Simulation summary

With r2SCAN, we obtain for MgSr3Si2O8 (No. 15) a magnetic moment per atom of 0.00 μB per atom.